{"formula": "theta-Al2O3", "sg": "C2/m", "case": "N on O's site, on the O site with 4 Al neighbours at a mean 1.93 Å, net spin 1 μB at charge 0 and 0 μB at charge -1, in a metastable form at charge 0", "xc": "HISS", "remark": "from an extrapolated curve; such barriers missed their lab check, and real ones can be far lower", "classical hole-capture energy barrier from the crossing of the configuration-coordinate curves, initial charge -1 [eV]": 0.19}
{"formula": "Ru(cyclo[CH2CHCHCHCHCH])(CO)3 adsorbed on Ru(10-15) precovered with 5.9 CO per nm²", "case": "1.69 nm² cell", "xc": "RPBE//rev-vdW-DF2", "remark": "the same calculation in rev-vdW-DF2 missed its lab check on clean surfaces; an adsorbate's ring lies on the surface, and has nearly left its metal; an adsorbed state may be short-lived", "ΔE_form (ref. Ru(s), CH₄(g), H₂O(g), H₂(g)) [eV]": 12.60, "change in E_ads with respect to the pristine surface (positive = less strongly bound) [eV]": 1.19}
{"formula": "hydrolysis of the Si–H bond of the silicon cluster model Si(SiH₃)₃-H in water", "case": "6 further explicit waters, in pure water, an alternative to the lowest path found, associative path", "xc": "ωB97M-V/C-PCM//B3LYP-D4", "remark": "this method missed its lab check", "activation free energy at 25 °C (largest rise from the reactants or any earlier minimum) [kJ mol⁻¹]": 160.6}
{"formula": "first transition state in the aqueous oxidation of the Si-Ge bond of Si(OH)3-GeH3 (a cluster model of SiGe) by H2O2 with HCl", "case": "3 further explicit waters, etchant at 1 mol/L, its parts already together, multistep oxidation; at this point: Si-O forms and 2 H transfers", "xc": "B3LYP-D4/C-PCM", "d(Si–Ge) for the bond to the leaving group [Å]": 2.401, "unsigned wavenumber of the imaginary mode [cm⁻¹]": 410, "Si···O distance for the bond being formed [Å]": 1.904, "angle of the bond being formed to the leaving-group bond [degrees]": 86}
{"formula": "amorphous phase of GeSe₂", "case": "one Xe atom, at one cell's lowest site, centred 3.24 Å from the nearest atom of the undisturbed glass, closest contact Xe to Se 3.78 Å, at rest", "xc": "r²SCAN+rVV10", "remark": "a learned potential made the glass", "xenon partial charge from Bader analysis [e]": -0.01, "maximum displacement magnitude among the glass matrix atoms [Å]": 0.62, "glass strain energy [eV]": 0.14}
{"formula": "β-Ga₂O₃", "sg": "C2/m, No. 12", "case": "nearest-neighbor N(O)–Zn(Ga) pair, charge +2, spin 1, on the Ga site with 4 O at a mean 1.84 Å and the O site with 3 Ga at a mean 1.91 Å, about C1 symmetry, nucleus: N with 1 O at 1.27 Å and 1 Zn at 2.20 Å, part of the defect and with the most spin", "xc": "DD-PBE0 on HSE06 geometries", "remark": "the ground state is unsure", "isotropic part of the nitrogen-14 hyperfine tensor [MHz]": 23.6, "axial part b of the ¹⁴N hyperfine interaction (A∥ = a_iso + 2b) [MHz]": -19.2, "e²Qq/h (¹⁴N) [MHz]": 1.98, "Voronoi atomic spin population ρ [electrons]": 1.330}
{"formula": "β-Si₃N₄(0001) surface with 6.0 NH₂ and 6.0 NH groups per nm²", "case": "etch step (*N)2(*NH)Si(NH2) + HF(g) → (*N)(*NH)SiF(NH2) + *NH (HF breaking the Si-N back bond (to *N), with a neighbouring group of the surface as the proton's relay), 1.50 nm² cell", "xc": "r²SCAN+rVV10", "d_Si-F (new bond, product) [Å]": 1.62, "length of the new N-H bond in the product (shorter of two) [Å]": 1.01, "length of the new N-H bond in the product (longer of two) [Å]": 1.01}
{"formula": "short-circuited TiN(111)/AlN(0001)/TiN(111) capacitor with a wurtzite film and Ti-terminated electrodes", "case": "8 cation planes thick, rock-salt TiN strained to fit the film, abrupt single-domain model, with 1 N added for each outermost cation at its top interface, polarized away from the top interface", "xc": "r²SCAN+rVV10", "remark": "the same calculation in HSE06 missed its lab check; an electrode reconstructed", "Schottky barrier for electrons Φ_Bn (P away from the contact) [eV]": 3.84, "E_C − E_F at the interface that the polarisation points towards [eV]": 2.64, "E_F − E_V at the interface that the polarisation points away from [eV]": 1.05, "hole Schottky barrier height with polarization pointing toward the interface [eV]": 2.25}
{"formula": "cleavage of the Ti–O bond by aqueous HF₂⁻ in the TiF₃-OTi(OH)₃ cluster model of TiO₂", "case": "3 further explicit waters, etchant at 1 mol/L, a second alternative to the lowest path found, a path on which the metal first binds the new group", "xc": "PBE0-D3(BJ)/SMD//B3LYP-D4", "remark": "this method missed its lab check; the metal has fewer neighbors than in many solids, so may react far more easily than its film; the metal may hold too few waters; ωB97M-V's barriers on metals are below measured ones; forms with a further bridge, which can be much lower, were left out", "activation free energy at 25 °C (largest rise from the reactants or any earlier minimum) [kJ mol⁻¹]": 70.7}
{"formula": "Cu(111) (clean surface)", "case": "surface Cu atom (bonded to 9 Cu, and to O of the adsorbate; 0.1 Å above the adsorbate-free surface's top heavy atom) beside intact adsorbed BuPO3H2, coverage 0.67 per nm²", "xc": "PBEsol ΔSCF on r²SCAN+rVV10 geometries", "remark": "its lab check passed, but had no case like this", "E_B(Cu 2p3/2) (E_F = 0, calibrated to one experimental line) [eV]": 932.41, "binding energy offset of the copper 2p3/2 photoemission peak from the substrate's own peak [eV]": -0.40}
{"formula": "Pb₂ZrTiO₆", "sg": "R3m, No. 160", "case": "Ir(Pb) center, on the 3a site with 9 O neighbours at a mean 2.77 Å, with the pure elements as reservoirs", "xc": "rev-vdW-DF2 with HSE06 band edges", "remark": "a lower state may be missing; not checked against measurements", "formation energy with the Fermi level at midgap [eV]": 3.44, "q minimizing the formation energy E_f(q) at E_F = E_g/2 above the VBM [e]": -1}
{"formula": "first transition state for Si-O bond cleavage by F⁻ in the SiO₂ cluster model Si(OSiH₃)(OH)₂-OSiH₃ in water", "case": "2 further explicit waters, etchant at 1 mol/L, associative path; at this point: Si-F forms", "xc": "B3LYP-D4/C-PCM", "d(Si–O) for the bond to the leaving group [Å]": 1.653, "unsigned wavenumber of the imaginary mode [cm⁻¹]": 133, "Si···F distance for the bond being formed [Å]": 2.124, "angle of the bond being formed to the leaving-group bond [degrees]": 83}
{"formula": "single adatom of Ag at a step of type A (square microfacet) on Os(0001)", "xc": "GGA-PBEsol", "remark": "the same calculation in r2SCAN+rVV10 missed its lab check on metal adatoms", "adsorption energy at the base of the step, with respect to an isolated atom (negative means binding) [eV]": -3.706}
{"formula": "zinc-blende ZnSe", "sg": "F-43m", "case": "Pb on Zn's site, in its lowest form at each charge", "xc": "r²SCAN", "remark": "not checked against measurements", "charge-state transition level (2+/1+) referenced to the VBM [eV]": 0.01, "d(E_T − E_V)/dp, +2/+1 level [meV/GPa]": -4, "rate of change with pressure of E_C − E_T for the (+2/+1) level [meV/GPa]": 69}
{"formula": "an extra La atom in amorphous CaMgSi2O6", "case": "Fermi level at mid-gap", "xc": "r²SCAN", "remark": "not checked against measurements; a learned potential made the glass", "q of the most stable charge state [e]": 3}
{"formula": "the reaction SiHCl3* → SiCl3* + H* on Si-terminated tetragonal WSi2(112) precovered with 4.0 N(CH3)2 per nm²", "case": "1.24 nm² cell", "xc": "r²SCAN+rVV10//rev-vdW-DF2", "remark": "the same calculation in rev-vdW-DF2 missed its lab check on clean surfaces' barriers; the barrier may be too low, as DFT didn't follow the whole path", "activation energy (E_a) relative to the adsorbed reactant state [eV]": 1.03, "E_TS − E(gas-phase reactant) [eV]": 0.64}
{"formula": "IrO* on Ir(100)", "xc": "optB88-vdW//rev-vdW-DF2", "remark": "the same calculation in rev-vdW-DF2 missed its lab check", "formation energy w.r.t. Ir(s) + H₂O(g) + H₂(g) [eV]": 0.13}
{"formula": "(CH₃)₂NNH₂(ads) on Mo(110) precovered with cyclopentadienyl (Cp) groups at 2.3 per nm²", "case": "1.75 nm² cell", "xc": "rev-vdW-DF2", "remark": "this method missed its lab check on clean surfaces", "binding energy to the surface (negative if bound) [eV]": -1.11}
{"formula": "diffusion of the pair of substitutional S and a vacancy on Cu sites along the Σ5 (310)[001] symmetric tilt grain boundary in θ-CuAl2", "xc": "r²SCAN", "remark": "not checked against measurements; the defect's lowest form includes an antisite, and might come apart", "energy of the defect at the boundary minus that of the same defect in bulk CuAl₂ [eV]": -0.79}
{"formula": "Ni(PF3) adsorbed on Ni-terminated δ-Ni2Si(100) (axes b < a < c) precovered with 8.6 SiCl per nm²", "case": "1.05 nm² cell", "xc": "rev-vdW-DF2", "remark": "the layer rearranges into a higher form than its reference, and a lower one may exist; the layer has a lower arrangement that the search missed", "shortest bond from adsorbate Ni to surface Ni [Å]": 2.56, "adsorbate Ni–P bond length [Å]": 2.18, "adsorbate F–P bond length [Å]": 1.57}
{"formula": "SiO₂(101) (α-cristobalite, 4.9 single silanols/nm²)", "case": "band of the O-H stretch of OH bonded to Hf (one mode per cell) at the reacting site after the step Hf-O-H* + Hf(NMe2)4 → Hf-O-Hf(NMe2)3* + HNMe2 (earlier: HfCl4 binds at O-H and loses Cl as HCl, then H2O replaces the grafted group's Cl with OH, releasing HCl (three times)), 1.6 nm² cell", "xc": "r²SCAN+rVV10", "remark": "not checked against measurements; the product may have lower forms", "I_IR per cell (E ⊥ surface) [km/mol]": 15}
{"formula": "ligand-exchange pathway from BBr₃ + Al(C₂H₅)₃ to BBr₂CH₂CH₃ + Al(C₂H₅)₂Br in the gas phase", "xc": "transition-state theory with Eckart tunneling on ωB97M-V//ωB97X-D3(BJ)", "remark": "not checked against measurements; overstated, as the saddle lies below the reactants", "common logarithm of the high-pressure limiting rate coefficient in cm³ molecule⁻¹ s⁻¹ at 100 °C": -15.7, "common logarithm of the high-pressure limiting rate coefficient in cm³ molecule⁻¹ s⁻¹ at 200 °C": -15.7, "common logarithm of the high-pressure limiting rate coefficient in cm³ molecule⁻¹ s⁻¹ at 300 °C": -15.7, "common logarithm of the high-pressure limiting rate coefficient in cm³ molecule⁻¹ s⁻¹ at 400 °C": -15.6}
{"formula": "amorphous In-Ga-Zn-O (In:Ga:Zn = 5:1:3)", "case": "O atom (of a hydroxyl; neighbours Zn at 2.20 Å (which has 5 O), In at 2.25 Å (6 O), In at 2.32 Å (5 O), In at 2.46 Å (6 O); H at 0.975 Å; 0.98 Å from the defect) at interstitial H (charge +1; as a hydroxyl; nearest metals Zn at 2.6 Å, In at 2.6 Å, In at 2.7 Å, In at 2.7 Å and In at 2.8 Å)", "xc": "r²SCAN with half a core hole", "remark": "such values missed their lab check; a learned potential made the glass", "O K-edge XAS onset shift vs. the same atom in the defect-free structure [eV]": 2.30, "defect-induced shift of the same atom's O K-edge absorption centroid [eV]": 1.47}
{"formula": "rearranged form of amorphous HfO2 with F, then modified (added HF: 6.7 per nm²)", "case": "recoil ejection of HfF5 from the surface, kick along the outward normal to the group HfF5 as a whole with ligands that it shared with its neighbours, which has 2 Hf-F and 3 F-Hf bonds to the surface and whose Hf lies 1.62 Å below the highest atom, 1.19 nm² cell at 0 K", "xc": "RPBE on r²SCAN geometries", "remark": "not checked against measurements; a learned potential made the glass", "energy to remove a neutral HfF₅ fragment to infinity without any relaxation [eV]": 9.93}
{"formula": "amorphous In-Ga-Zn-O (In:Ga:Zn = 3:2:1)", "case": "O atom (bonded to 2 In and 2 Ga; 3.27 Å from the defect) at interstitial H (charge -1; as a hydroxyl; nearest metals Ga at 2.3 Å, Zn at 2.6 Å, In at 2.7 Å, Ga at 2.7 Å and Ga at 3.0 Å)", "xc": "HSE06 on r²SCAN geometries", "remark": "such values missed their lab check; a learned potential made the glass; it may ionize in a larger cell; metals trap two of the electrons, and in HSE06 such forms are almost never as stable as charge +1", "C_Q(¹⁷O) [MHz]": 2.95}
{"formula": "diamond (C)", "case": "Li(C) center, charge 0, spin 3/2, about C3v symmetry, nucleus: C with 4 C at 1.48 to 1.55 Å, 1.48 Å from the atom with the most spin, mean of 3 alike", "xc": "r²SCAN on HSE06 geometries", "remark": "in a test radical the isotropic part was over 25% off the all-electron value", "isotropic ¹³C hyperfine coupling constant [MHz]": -5.45, "¹³C anisotropic hyperfine parameter b (A∥ = a + 2b) [MHz]": 1.02}
{"formula": "polar orthorhombic (Pca21) HfO₂ with Pr on 6.25% of the cation sites and compensating vacancies on 1.56% of the O sites", "case": "stress-free, one quasi-random Hf30Pr2O63 cell, uniform polarization reversal with the polar and spacer layers swapping roles", "xc": "r²SCAN", "remark": "the same calculation in r2SCAN+rVV10 missed its lab check; another path to the same state is lower; real films switch at far lower fields", "intrinsic coercive field for forward switching, from the steepest slope of the energy path [MV/cm]": 12.3, "intrinsic coercive field from max. dE/dP along the path, backward switching [MV/cm]": 9.3}
{"formula": "a-GaZnO (Ga:Zn = 1:5)", "case": "Ga atom (bonded to 4 O at 1.82 to 1.89 Å), defect-free, quenched sample 4", "xc": "LAK on r²SCAN geometries", "remark": "such values missed their lab check; a learned potential made the glass", "⁷¹Ga quadrupolar coupling constant C_Q [MHz]": 18.1}
{"formula": "amorphous InGaZnO₄ bearing 6.9 OH groups per square nanometer", "case": "O atom (in C2H6AlO; bonded to H and Al; accepting an H bond from O) of the adsorbed product of the step O-AlEt2* + H2O → O-AlEt(OH)* + C2H6 (earlier: AlEt3 monomer binds at O-H and loses Et as C2H6), coverage 0.86 per nm²", "xc": "r²SCAN ΔSCF on r²SCAN+rVV10 geometries", "remark": "its lab check passed, but had no case like this; one small patch, and a learned potential made the glass; the surface is metastable, as it has a lower form; the product may have lower forms", "O 1s core ionization energy (relative to the vacuum level of the surface with no adsorbate, calibrated using one experimental peak) [eV]": 535.66, "binding energy offset of the oxygen 1s photoemission peak from the substrate's own peak [eV]": 1.11, "O 1s core-level shift excluding final-state screening, relative to the same line of the substrate [eV]": -0.71, "final-state contribution to the O 1s core-level shift relative to the substrate peak [eV]": 1.82}
{"formula": "interstitial O near the interfaces of HfO₂ over SiO₂ on Si(001)", "case": "0.8 Å into the Si from interface 1, the upper (001) face of Si against SiO2, bonded to 2 Si at charge 0, bonded to 2 Si at charge -2", "xc": "HSE", "remark": "one site in one model; the defect moves or rebonds away from this site; not converged with the cell's size; its depth differs with its charge; this method missed its lab check", "effective correlation energy U (negative for negative-U behavior), charge state -1 [eV]": -8.92}
{"formula": "the aqueous reaction HF + Mo(O)2(OH)(NHMo(O)2(OH)) → Mo(O)2(OH)(NH2) + Mo(O)2F(OH)", "case": "undissociated molecules at 1 mol/L in pure water, no explicit solvent", "xc": "DLPNO-CCSD(T)/CBS//B3LYP-D4 plus ωB97M-V/SMD solvation", "remark": "checked against only a few measurements; the continuum hydrates HF too weakly", "reaction free energy at 25 °C [kJ mol⁻¹]": -83.5}
{"formula": "single adatom of Bi at a step of type A (square microfacet) on Rh(111)", "xc": "r²SCAN+rVV10", "remark": "this method missed its lab check on barriers; the slab's magnetism may be an artefact", "hop barrier on the terrace at the top of the step [eV]": 0.195, "ledge diffusion barrier, hopping at the foot of the step [eV]": 0.436, "energy barrier for an adatom at the upper step edge to hop down to the lower terrace [eV]": 0.530, "step-edge (Ehrlich–Schwoebel) barrier for interlayer hopping, descent saddle minus terrace saddle [eV]": 0.486, "E_ex for descent of the step (from the upper edge) [eV]": 0.744, "saddle-point energy for step descent by exchange relative to the terrace-diffusion saddle point [eV]": 0.701}